Calculated properties

Within hybrid DFT (HSE06), In₄IrRh₃ (space group Im3̄m) is found to have a calculated band-gap energy of 0.00 eV.